{"formula": "HfAl3", "sg": "P4/mmm", "xc": "the bands' velocities (r2SCAN, with PBEsol's spin-orbit correction)", "ω_p (r2SCAN + SOC correction, if any) [eV]": 3.78}
{"formula": "Ta3B2", "sg": "P4/mbm", "xc": "the bands' velocities (r2SCAN, with PBEsol's spin-orbit correction)", "ω_p (r2SCAN + SOC correction, if any) [eV]": 4.57}
{"formula": "K2BaTe", "sg": "I4/mmm", "case": "spin-orbit: if heavy", "xc": "the bands' velocities (r2SCAN, with PBEsol's spin-orbit correction)", "ω_p (r2SCAN + SOC correction, if any) [eV]": 2.40}
{"formula": "ScGeSb", "sg": "P4/nmm", "case": "spin-orbit: if heavy", "xc": "the bands' velocities (r2SCAN, with PBEsol's spin-orbit correction)", "ω_p (r2SCAN + SOC correction, if any) [eV]": 5.28}
{"formula": "Sc5Sb4Se", "sg": "I4/m", "case": "spin-orbit: if heavy", "xc": "the bands' velocities (r2SCAN, with PBEsol's spin-orbit correction)", "ω_p (r2SCAN + SOC correction, if any) [eV]": 3.14}
{"formula": "C11b WSi2", "case": "spin-orbit: if heavy", "xc": "the bands' velocities (r2SCAN, with PBEsol's spin-orbit correction)", "ω_p (r2SCAN + SOC correction, if any) [eV]": 2.65}
{"formula": "Ta2N", "sg": "P-31m", "xc": "the bands' velocities (r2SCAN, with PBEsol's spin-orbit correction)", "ω_p (r2SCAN + SOC correction, if any) [eV]": 3.88}
{"formula": "Ta2VRe2", "sg": "I4mm", "xc": "the bands' velocities (r2SCAN, with PBEsol's spin-orbit correction)", "ω_p (r2SCAN + SOC correction, if any) [eV]": 4.70}
{"formula": "AlB2-type ThAl2", "case": "spin-orbit: if heavy", "xc": "the bands' velocities (r2SCAN, with PBEsol's spin-orbit correction)", "ω_p (r2SCAN + SOC correction, if any) [eV]": 1.80}
{"formula": "ScTaCN", "sg": "P4/nmm", "case": "spin-orbit: if heavy", "xc": "the bands' velocities (r2SCAN, with PBEsol's spin-orbit correction)", "ω_p (r2SCAN + SOC correction, if any) [eV]": 4.83}
{"formula": "IrSi2", "sg": "Fm-3m", "xc": "the bands' velocities (r2SCAN, with PBEsol's spin-orbit correction)", "ω_p (r2SCAN + SOC correction, if any) [eV]": 6.25}
{"formula": "ordered Hf0.5Zr0.5Al3", "sg": "I4mm", "case": "spin-orbit: if heavy", "xc": "the bands' velocities (r2SCAN, with PBEsol's spin-orbit correction)", "ω_p (r2SCAN + SOC correction, if any) [eV]": 4.53}
{"formula": "LuPd2Au2", "sg": "Cmmm", "case": "spin-orbit: if heavy", "xc": "the bands' velocities (r2SCAN, with PBEsol's spin-orbit correction)", "ω_p (r2SCAN + SOC correction, if any) [eV]": 3.87}
{"formula": "La2SnO", "sg": "P4/nmm", "case": "spin-orbit: if heavy", "xc": "the bands' velocities (r2SCAN, with PBEsol's spin-orbit correction)", "ω_p (r2SCAN + SOC correction, if any) [eV]": 1.81}
{"formula": "HfNbMoGa2", "sg": "Cmmm", "case": "spin-orbit: if heavy", "xc": "the bands' velocities (r2SCAN, with PBEsol's spin-orbit correction)", "ω_p (r2SCAN + SOC correction, if any) [eV]": 3.39}